Simulation summary

antiperovskite Sc3InN [Pm-3m], r2SCAN structure by HSE06 + Boltzmann transport with a constant relaxation time (remark: the same calculation in r2SCAN missed its lab check on Hall coefficients for a constant mean free path) → ordinary low-field Hall coefficient R_H at 295 K (negative for electrons) -4.31 ×10⁻¹⁰ m³/C
amorphous InGaZnO4 (cooled at 270 K/ps), Ga atom (bonded to 4 O at 1.80 to 1.91 Å) (the lower in coupling of 2 such), defect-free, quenched sample 1 by r2SCAN with semicore states (remark: such values missed their lab check; a learned potential made the glass; the sign means little, as η is near 1) → ⁷¹Ga quadrupolar coupling constant C_Q -19.3 MHz
OH-terminated α-cristobalite SiO2(101) with 4.9 single Si-OH groups per nm², band of the O-H stretch of hydrogen-bonded OH bonded to Mo and Si (one mode per cell) at the reacting site after the step Mo(CO)6 → Mo(CO)5* + CO, 1.6 nm² supercell by r2SCAN+rVV10 (remark: not checked against measurements; the product may have lower forms) → IR intensity per cell with the field normal to the surface 1.6 km/mol
the reaction CH2C(C)CH2* + O* → CH2C(C)CH* + OH* on Mo(111) by optB88-vdW//rev-vdW-DF2 (remark: the same calculation in rev-vdW-DF2 missed its lab check) → activation barrier from reactants adsorbed at infinite separation 0.94 eV
dissociation of adsorbed CF3C(O)CC(O)CF2O into adsorbed CF3C(O)CC(O)CFO and F on Cu(111) by optB88-vdW//rev-vdW-DF2 (remark: not checked against measurements) → Δ_rE for separately adsorbed species -0.45 eV
excess Cd atom in non-crystalline Al2O3, energetically preferred site of each cell, arithmetic mean over cells by DD-PBE0 on r2SCAN geometries (remark: not checked against measurements; a learned potential made the glass) → transition level ε(0/2+) measured from the VBM 4.68 eV
Al(C2H5)F2 dissociation into AlF2 and C2H5 on the Al-terminated (110) surface of γ-TiAl by harmonic transition-state theory on r2SCAN+rVV10//rev-vdW-DF2 (remark: the same calculation in rev-vdW-DF2 missed its lab check on barriers; no saddle was found on the path; the slab's lower magnetic state isn't used) → 200 °C forward rate constant, log10(k/s⁻¹) 7.0, 300 °C forward rate constant, log10(k/s⁻¹) 8.2, 400 °C forward rate constant, log10(k/s⁻¹) 9.1, log10 of the backward rate constant in site⁻¹ s⁻¹ at 300 °C and unit coverages 12.9, log₁₀ of the surface reaction probability per collision from the gas phase at 300 °C 0.0
GaN(0001) covered by 3/4 ML NH2 + 1/4 ML NH3 at Ga atop sites, band of the torsion of NH2 bonded to Ga (the highest in wavenumber of 4 such; one mode per cell), 1.0 nm² supercell by PBEsol (remark: not checked against measurements; the slab has an unscreened polarization field; rough, from few k-points) → IR band intensity per simulation cell (sum over both field directions parallel to the surface) 0.0 km/mol
anatase TiO2 co-doped with 1 Zn and 1 W on Ti sites per 8 formula units, lowest-energy configuration in the search, zero-stress geometry, symmetry P-42m, a ≤ b along the parent anatase axes by LDA (remark: the same calculation in PBEsol on the r2SCAN+rVV10 structure missed its lab check) → electronic dielectric constant along a 6.56, bb component of the electronic dielectric tensor 6.56, cc component of the high-frequency dielectric tensor ε_∞ 5.93
zincblende Ge0.5Si0.5, Al at the Ge position, under the most favourable growth conditions for the dopant, Δμ_Al = 0 eV and Δμ_Ge = 0 eV relative to the elemental phases by r2SCAN with HSE06 band edges (remark: not checked against measurements) → formation energy in the -1 charge state with the Fermi level at the valence band maximum 1.06 eV, formation energy with the Fermi level at midgap 0.51 eV
amorphous InGaZnO_x (In/Ga/Zn molar ratio 2/1/2), In atom (bonded to 5 O; to 6 O without the defect; 2.37 Å from the defect) at an O vacancy holding one H (charge +1; as H on metal; the missing O was bonded to 3 In and 1 Ga; nearest metals Ga at 1.9 Å, In at 2.2 Å, In at 2.4 Å, In at 2.5 Å and Ga at 3.4 Å) by r2SCAN (remark: such values missed their lab check, which had only other elements; a learned potential made the glass; the sign means little, as η is near 1) → ¹¹⁵In C_Q 121 MHz, electric field gradient asymmetry parameter 0.97
monoclinic β polymorph of Ga2O3 (C2/m) with Ga-site Mo doping (site fraction 4.17%, dopant density 1.6×10²¹/cm³), ordered neutral dopants, site CN = 6 (O neighbors), undoped-host lattice (r2SCAN), w/o SOC by TASK on r2SCAN geometries (remark: not checked against measurements) → doped-to-undoped conduction band velocity ratio at the filling level for one electron per dopant, corrected for supercell band folding 0.98, fraction of spectral weight remaining in the unfolded conduction band at the one-electron-per-dopant filling level 96 %, site-projected CB weight on Mo (at the filling level for 1 electron/dopant) 0.8 %, contribution of the replaced host atom to the conduction band before doping, at the Fermi level for one electron per dopant 2.1 %